Calculated properties

1. aqueous [B(H2PO4)2(OH)(H2O)], tetrahedral, singlet, ligand bound by 2 phosphoryl O, protonated at phosphoryl O ×4; ligand, in any protonation state: phosphate: ωB97M-V/SMD//B3LYP-D4 with no outer waters B charge in Knizia's intrinsic atomic orbital scheme 0.91 e, mean intrinsic atomic orbital (IAO) charge per H2PO4 ligand -0.44 e, total IAO partial charge of the H₂O ligand 0.31 e, IAO fragment charge of the hydroxido ligand -0.33 e, most positive H atomic charge (IAO) 0.461 e